Computed values

crystal, space group, theory, result
Hg2O7V2, C2/m, r2SCAN, median energy of the optical transitions 5.648 eV
BiIr4Sb3Se4, R3, HSE06, median energy of the optical transitions 4.391 eV; energy of mixing from IrBiSe and IrSbSe in the P213 structure 4.601 meV/atom